Computed values

Sr4PI5 [C2/m] by r2SCAN+rVV10 => electrons per atom (filled shells, P 3p) 5.0, band centre from the valence band top (filled shells, P 3p) -0.42 eV, electrons per atom (filled shells, I 5p) 5.7, band centre from the valence band top (filled shells, I 5p) -2.54 eV
ruarsite (RuAsS) by r²SCAN => electrons per atom (filled shells, Ru 4d) 7.2, band centre from the valence band top (filled shells, Ru 4d) -2.40 eV, electrons per atom (filled shells, As 4s) 1.7, band centre from the valence band top (filled shells, As 4s) -10.56 eV, electrons per atom (filled shells, As 4p) 3.2, band centre from the valence band top (filled shells, As 4p) -3.20 eV
Cu4TeSe2S [I-4] by r²SCAN => electrons per atom (filled shells, Cu 3d) 9.6, band centre from the Fermi level (filled shells, Cu 3d) -2.69 eV, electrons per atom (filled shells, Te 5s) 1.8, band centre from the Fermi level (filled shells, Te 5s) -11.45 eV, electrons per atom (filled shells, Te 5p) 4.4, band centre from the Fermi level (filled shells, Te 5p) -2.91 eV
Y6RhS4 [Cmcm] by r²SCAN => electrons per atom (filled shells, Y 4d) 2.1, band centre from the Fermi level (filled shells, Y 4d) -3.04 eV, electrons per atom (filled shells, Rh 4d) 8.4, band centre from the Fermi level (filled shells, Rh 4d) -2.36 eV, electrons per atom (filled shells, S 3p) 4.6, band centre from the Fermi level (filled shells, S 3p) -5.34 eV
SrGeN2 [P21/c] by r²SCAN => electrons per atom (filled shells, Ge 4s) 0.9, band centre from the valence band top (filled shells, Ge 4s) -9.74 eV, electrons per atom (filled shells, Ge 4p) 1.2, band centre from the valence band top (filled shells, Ge 4p) -3.50 eV, electrons per atom (filled shells, N 2p) 4.5, band centre from the valence band top (filled shells, N 2p) -1.85 eV
LaMgFe2O6 [P1] by r2SCAN+U => electrons per atom (filled shells, O 2p) 5.0, band centre from the valence band top (filled shells, O 2p) -2.79 eV
IBr4 [P1] by r2SCAN+rVV10 => electrons per atom (filled shells, I 5p) 4.5, band centre from the valence band top (filled shells, I 5p) -2.82 eV, electrons per atom (filled shells, Br 4p) 5.1, band centre from the valence band top (filled shells, Br 4p) -2.01 eV
NiAg2Zn3 [Cmmm] by r²SCAN => electrons per atom (filled shells, Ni 3d) 9.1, band centre from the Fermi level (filled shells, Ni 3d) -1.63 eV, electrons per atom (filled shells, Ag 4d) 9.9, band centre from the Fermi level (filled shells, Ag 4d) -5.41 eV, electrons per atom (filled shells, Zn 3d) 10, band centre from the Fermi level (filled shells, Zn 3d) -7.66 eV
Nb5VMo6 [Immm] by r²SCAN => electrons per atom (filled shells, Nb 4d) 4.2, band centre from the Fermi level (filled shells, Nb 4d) -2.15 eV, electrons per atom (filled shells, V 3d) 3.8, band centre from the Fermi level (filled shells, V 3d) -1.46 eV, electrons per atom (filled shells, Mo 4d) 5.3, band centre from the Fermi level (filled shells, Mo 4d) -2.03 eV
LaMg3Rh4 [P4/mmm] by r²SCAN => electrons per atom (filled shells, La 5d) 2.6, band centre from the Fermi level (filled shells, La 5d) -2.72 eV, electrons per atom (filled shells, La 4f) 0.3, band centre from the Fermi level (filled shells, La 4f) -1.73 eV, electrons per atom (filled shells, Rh 4d) 8.7, band centre from the Fermi level (filled shells, Rh 4d) -1.95 eV
YBiPuO2 [I4mm] by r²SCAN => electrons per atom (filled shells, Y 4d) 1.4, band centre from the Fermi level (filled shells, Y 4d) -4.48 eV, electrons per atom (filled shells, Bi 6s) 1.7, band centre from the Fermi level (filled shells, Bi 6s) -10.68 eV, electrons per atom (filled shells, Bi 6p) 3.6, band centre from the Fermi level (filled shells, Bi 6p) -2.05 eV
ZrAu2Zn3 [P6/mmm] by r²SCAN => electrons per atom (filled shells, Zr 4d) 3.4, band centre from the Fermi level (filled shells, Zr 4d) -2.30 eV, electrons per atom (filled shells, Au 5d) 9.6, band centre from the Fermi level (filled shells, Au 5d) -5.72 eV, electrons per atom (filled shells, Zn 3d) 10, band centre from the Fermi level (filled shells, Zn 3d) -7.89 eV
Tl2SrThCl8 [Pmmm] by r2SCAN+rVV10 => electrons per atom (filled shells, Cl 3p) 5.5, band centre from the valence band top (filled shells, Cl 3p) -2.24 eV
Y8AuTe4Se3 [R-3m] by r2SCAN+rVV10 => electrons per atom (filled shells, Te 5p) 4.6, band centre from the Fermi level (filled shells, Te 5p) -4.27 eV, electrons per atom (filled shells, Se 4p) 4.6, band centre from the Fermi level (filled shells, Se 4p) -5.12 eV
K3Ca2PtO6 [C2/m] by r²SCAN => electrons per atom (filled shells, K 3p) 5.9, band centre from the Fermi level (filled shells, K 3p) -13.19 eV, electrons per atom (filled shells, Pt 5d) 7.4, band centre from the Fermi level (filled shells, Pt 5d) -4.13 eV, electrons per atom (filled shells, O 2p) 5.1, band centre from the Fermi level (filled shells, O 2p) -2.26 eV
TiPt5Zn4 [P4/mmm] by r²SCAN => electrons per atom (filled shells, Ti 3d) 2.8, band centre from the Fermi level (filled shells, Ti 3d) -2.46 eV, electrons per atom (filled shells, Pt 5d) 9.2, band centre from the Fermi level (filled shells, Pt 5d) -3.64 eV, electrons per atom (filled shells, Zn 3d) 10, band centre from the Fermi level (filled shells, Zn 3d) -7.48 eV
Rb2CuFeCl6 [Fm-3m] by r2SCAN+U => electrons per atom (filled shells, Rb 4p) 6.0, band centre from the valence band top (filled shells, Rb 4p) -10.12 eV, electrons per atom (filled shells, Cu 3d) 9.7, band centre from the valence band top (filled shells, Cu 3d) -1.15 eV, electrons per atom (filled shells, Fe 3d) 5.9, band centre from the valence band top (filled shells, Fe 3d) -6.53 eV
C12H24Cl2CuMn2N4O8 [P-1] by r2SCAN+rVV10 => electrons per atom (filled shells, N 2p) 4.0, band centre from the valence band top (filled shells, N 2p) -6.88 eV, electrons per atom (filled shells, H 1s) 0.6, band centre from the valence band top (filled shells, H 1s) -6.89 eV, electrons per atom (filled shells, Cu 3d) 9.3, band centre from the valence band top (filled shells, Cu 3d) -3.08 eV
C12H8Ag2N4 [C2/c] by r2SCAN+rVV10 => electrons per atom (filled shells, H 1s) 0.7, band centre from the valence band top (filled shells, H 1s) -7.01 eV
NbPd2 [I4/mmm] by r²SCAN => electrons per atom (filled shells, Nb 4d) 4.0, band centre from the Fermi level (filled shells, Nb 4d) -2.91 eV, electrons per atom (filled shells, Pd 4d) 9.2, band centre from the Fermi level (filled shells, Pd 4d) -3.65 eV
CuCoCr4S8 [F-43m] by r²SCAN => electrons per atom (filled shells, S 3p) 4.7, band centre from the Fermi level (filled shells, S 3p) -3.33 eV
HfP2S6 [Fdd2] by r2SCAN+rVV10 => electrons per atom (filled shells, Hf 5d) 2.6, electrons per atom (filled shells, P 3p) 2.9, electrons per atom (filled shells, S 3p) 4.5, band centre from the valence band top (filled shells, S 3p) -2.18 eV
CsRbCu2Se2 [P2_1/m] by r2SCAN+rVV10 => electrons per atom (filled shells, Cs 5p) 6.0, band centre from the valence band top (filled shells, Cs 5p) -8.88 eV, electrons per atom (filled shells, Rb 4p) 6.0, band centre from the valence band top (filled shells, Rb 4p) -11.31 eV, electrons per atom (filled shells, Cu 3d) 9.8, band centre from the valence band top (filled shells, Cu 3d) -2.12 eV
Ti5BSb3 [P63/mcm] by r²SCAN => electrons per atom (filled shells, Ti 3d) 3.1, band centre from the Fermi level (filled shells, Ti 3d) -2.04 eV, electrons per atom (filled shells, B 2p) 2.5, band centre from the Fermi level (filled shells, B 2p) -2.93 eV, electrons per atom (filled shells, Sb 5s) 1.5, band centre from the Fermi level (filled shells, Sb 5s) -10.72 eV
Pb3US6 [P2_1/c] by r2SCAN+rVV10 => electrons per atom (filled shells, S 3p) 4.5, band centre from the valence band top (filled shells, S 3p) -2.25 eV
Ba6Bi2PS [P21/c] by r2SCAN+rVV10 => electrons per atom (filled shells, P 3p) 5.0, band centre from the Fermi level (filled shells, P 3p) -1.98 eV, electrons per atom (filled shells, S 3p) 5.5, band centre from the Fermi level (filled shells, S 3p) -3.80 eV
AgIn3Bi [P2_1/m] by r2SCAN+rVV10 => electrons per atom (filled shells, Bi 6s) 1.9, band centre from the Fermi level (filled shells, Bi 6s) -10.71 eV, electrons per atom (filled shells, Bi 6p) 3.1, band centre from the Fermi level (filled shells, Bi 6p) -2.89 eV
Y4SiTe3 [Cmmm] by r2SCAN+rVV10 => electrons per atom (filled shells, Y 4d) 2.1, band centre from the Fermi level (filled shells, Y 4d) -3.13 eV, electrons per atom (filled shells, Si 3p) 3.3, band centre from the Fermi level (filled shells, Si 3p) -2.07 eV, electrons per atom (filled shells, Te 5s) 1.6, band centre from the Fermi level (filled shells, Te 5s) -12.56 eV
La4CuGa [P2_1/m] by r²SCAN => electrons per atom (filled shells, La 5d) 2.3, band centre from the Fermi level (filled shells, La 5d) -1.30 eV, electrons per atom (filled shells, La 4f) 0.1, band centre from the Fermi level (filled shells, La 4f) -0.99 eV, electrons per atom (filled shells, Cu 3d) 9.6, band centre from the Fermi level (filled shells, Cu 3d) -3.15 eV
Ca3Au2Zn2P4 [P-3m1] by r²SCAN => electrons per atom (filled shells, Au 5d) 9.5, band centre from the Fermi level (filled shells, Au 5d) -6.08 eV, electrons per atom (filled shells, Zn 3d) 10, band centre from the Fermi level (filled shells, Zn 3d) -8.38 eV, electrons per atom (filled shells, P 3p) 4.6, band centre from the Fermi level (filled shells, P 3p) -3.94 eV
Ruddlesden–Popper Cs2SnI4 by r2SCAN+rVV10 => electrons per atom (filled shells, Cs 5p) 6.0, band centre from the valence band top (filled shells, Cs 5p) -9.03 eV, electrons per atom (filled shells, Sn 5s) 1.9, band centre from the valence band top (filled shells, Sn 5s) -6.19 eV, electrons per atom (filled shells, Sn 5p) 1.8, electrons per atom (filled shells, I 5p) 5.5
Hg3Se2S [Cc] by r2SCAN+rVV10 => electrons per atom (filled shells, Hg 5d) 10, band centre from the Fermi level (filled shells, Hg 5d) -6.66 eV, electrons per atom (filled shells, Se 4p) 5.0, band centre from the Fermi level (filled shells, Se 4p) -2.58 eV, electrons per atom (filled shells, S 3p) 5.0, band centre from the Fermi level (filled shells, S 3p) -3.01 eV